DFT results

* Co0.25Fe0.75Pt (space group #123), randomly substituted solid solution: r2SCAN ΔH_f -0.31 eV/atom
* (0001)-oriented intermetallic Zr5GaSn3 surface (space group #193), Zr2Ga-terminated, with Zr3Sn3 beneath: r2SCAN work function φ 3.20 eV
* Zn2Sn2As3P (space group #5), V_{As}^0 center, As-rich growth conditions, 4c site at fractional coordinates (0.25, 0.74, 0.78): r2SCAN+rVV10 defect formation energy without geometry optimisation 2.77 eV
* hafnium silicide Hf5Si4 (space group #92), (1 1 0) surface, terminated by a half layer of Hf, with 2 Si beneath: r2SCAN tensile surface stress τ averaged over in-plane directions 1.8 N/m